DFT (PBEsol) gives the band of the antisymmetric deformation of CH3 bonded to N (the higher in wavenumber of 2 such; 3 modes per cell) at the reacting site after the step O-Hf(C5H5)(NMe2)2* → O-HfH(C5H5)(NMe2)* + MeN=CH2 (earlier: HfCp(NMe2)3 binds at O-H and loses NMe2 as HNMe2) on α-cristobalite SiO2(101) with 4.9 single silanols per nm² (1.6 nm² cell) (remark: not checked against measurements; the product may have lower forms) an IIR per cell (E ⊥ surface) of 11 km/mol.

DFT (PBEsol) predicts that the band of the twist of SiH2 bonded to two Si (mixed with the rock of SiH3 bonded to Si; one mode per cell) at the reacting site after the step Si2H6(g) → Si2H5* + H* (at two bonded surface atoms (bare Si and bare Si)) on otherwise H-covered Si(110) (1.3 nm² cell) (remark: not checked against measurements; the product may have lower forms; rough, from few k-points) has an IR intensity per cell summed over both in-plane directions of 16 km/mol.